Calculated properties

Cr2B (I4/mcm), at 3 GPa by HSE06 → density of states within about 0.2 eV of the Fermi level 0.373 states/eV per atom
palladium niobium sulfide PdNb₂S₆ (C2/m, No. 12) by N12 → density of states within about 0.2 eV of the Fermi level 0.162 states/eV per atom
intermetallic RuNi₃Al₄ (P4/mmm, No. 123) by LDA → density of states within about 0.2 eV of the Fermi level 0.464 states/eV per atom
Hf₂V₂CN₃ (Cmmm, No. 65) by MVS → density of states within about 0.2 eV of the Fermi level 0.467 states/eV per atom
PbPd6Bi (P4/mmm) by BEEF-vdW (remark: doubtful: the k-mesh, or the interpolation on it, may be too coarse) → density of states within about 0.2 eV of the Fermi level 0.533 states/eV per atom
HgGeTe (P3m1, No. 156) by MS-PBEl → density of states within about 0.2 eV of the Fermi level 0.251 states/eV per atom, mean Fermi velocity 6.207 10⁵ m/s
yttrium lutetium antimonide YLuSb (P4/nmm, No. 129) by r2SCAN+rVV10 → density of states within about 0.2 eV of the Fermi level 0.705 states/eV per atom
intermetallic Nb₇Co (Pm-3, No. 200) by N12-SX → density of states within about 0.2 eV of the Fermi level 0.694 states/eV per atom
intermetallic IrCu₄Ag (P3m1, No. 156), +1% [11-20] uniaxial strain by BEEF-vdW (remark: doubtful: the average over energy may be far from the value at the Fermi level itself, and can even change the other way) → density of states within about 0.2 eV of the Fermi level 0.561 states/eV per atom
TaCu5 (P-62m) by HSE06 → density of states within about 0.2 eV of the Fermi level 0.307 states/eV per atom
WMoIr2Ru4 (Amm2), on the lattice of WMoIr2Co4 by r2SCAN → density of states within about 0.2 eV of the Fermi level 0.532 states/eV per atom
2H-niobium(IV) sulfide, -2% [11-20] uniaxial strain by rev-vdW-DF2 → density of states within about 0.2 eV of the Fermi level 0.874 states/eV per atom, energy relative to the unstrained cell 4.102 meV/atom, uniaxial stress, positive in tension -3.440 GPa
strontium iridium oxide Sr₆IrO (P-31m, No. 162), +0.8% [0001] uniaxial strain by vdW-DF2 → density of states within about 0.2 eV of the Fermi level 0.603 states/eV per atom, energy relative to the unstrained cell 0.497 meV/atom, uniaxial stress, positive in tension 0.444 GPa
diiron trisulfide (R-3, No. 148) by BEEF-vdW → density of states within about 0.2 eV of the Fermi level 0.873 states/eV per atom, spin polarisation near the Fermi level -75.30 %, largest spin moment on one atom 1.051 μB
barium gold copper arsenide Ba₂AuCuAs₂ (P-6m2, No. 187), P = 4 GPa by r2SCAN → density of states within about 0.2 eV of the Fermi level 0.073 states/eV per atom
B2 PdCu (Pm-3m, No. 221) by GW (G₀W₀@PBEsol) → density of states within about 0.2 eV of the Fermi level 1.120 states/eV per atom, mean Fermi velocity 2.765 10⁵ m/s
intermetallic Sc₃CoMn₂ (P4/mmm, No. 123) by PBEsol+SOC → density of states within about 0.2 eV of the Fermi level 1.119 states/eV per atom, largest spin moment on one atom 2.329 μB, largest orbital moment on one atom, in size 0.021 μB
hafnium ruthenium carbide HfRu₃C (Pm-3m, No. 221), -1.6% isotropic strain within the (110) plane by BLYP → density of states within about 0.2 eV of the Fermi level 0.294 states/eV per atom
rubidium ruthenium sulfide RbRuS₂ (C2/c, No. 15), P = 3 GPa by LDA (remark: doubtful: the average over energy may be far from the value at the Fermi level itself, and can even change the other way) → density of states within about 0.2 eV of the Fermi level 0.569 states/eV per atom
intermetallic Nb₃Cr₂Mo₄ (P-3m1, No. 164) by r2SCAN (remark: doubtful) → density of states within about 0.2 eV of the Fermi level 0.619 states/eV per atom
indium silver cobalt antimonide In₃Ag₂Co₂Sb₃ (P3m1, No. 156), fixed In₃Cu₂Co₂Sb₃ cell by HSEsol → density of states within about 0.2 eV of the Fermi level 0.295 states/eV per atom
iron indium sulfide Fe₂InS₂ (I4/mmm, No. 139) by LDA (VWN) → density of states within about 0.2 eV of the Fermi level 0.336 states/eV per atom
Ta₂Nb₂SiC₂ (R3m, No. 160), +1.2% isotropic strain within the (0001) plane by vdW-DF2 → density of states within about 0.2 eV of the Fermi level 0.574 states/eV per atom
intermetallic ScIr₂Hf (Fm-3m, No. 225) by r2SCAN → density of states within about 0.2 eV of the Fermi level 0.761 states/eV per atom, mean Fermi velocity 5.091 10⁵ m/s
intermetallic MgTiRh₄Zn₂ (P4/mmm, No. 123), +2.4% shear, axes [100] and [001] by MGGAC → density of states within about 0.2 eV of the Fermi level 0.351 states/eV per atom
intermetallic Pd₄Ag₅ (Immm, No. 71), +3% isotropic strain within the (100) plane by r2SCAN+D3(BJ)-ATM → density of states within about 0.2 eV of the Fermi level 0.433 states/eV per atom
calcium ruthenium iron phosphide CaRuFeP₂ (I-4m2, No. 119), fixed SrRuFeP₂ cell by MS-B86bl → density of states within about 0.2 eV of the Fermi level 0.489 states/eV per atom
Mo3Rh2Cu3 (R32) by vdW-DF2 → density of states within about 0.2 eV of the Fermi level 0.768 states/eV per atom
cadmium mercury sulfide Cd₂HgS₃ (I4/mmm, No. 139) by vdW-DF-C09 → density of states within about 0.2 eV of the Fermi level 0.243 states/eV per atom
intermetallic La₆InSn₂ (P-62m, No. 189) by PBEsol → density of states within about 0.2 eV of the Fermi level 1.273 states/eV per atom, shear modulus (Hill average) 14.09 GPa, Young's modulus (Hill average) 38.49 GPa, elastic constant C11 72.59 GPa, elastic constant C12 43.03 GPa, elastic constant C13 39.25 GPa
2H-tantalum disulphide by r2SCAN+rVV10 → density of states within about 0.2 eV of the Fermi level 0.759 states/eV per atom
CdCr2VO6 (R3), +3% uniaxial strain along [11-20] by PBEsol → density of states within about 0.2 eV of the Fermi level 0.478 states/eV per atom, spin polarisation near the Fermi level 99.99 %, largest spin moment on one atom 2.492 μB, energy relative to the unstrained cell 5.687 meV/atom, uniaxial stress, positive in tension 6.059 GPa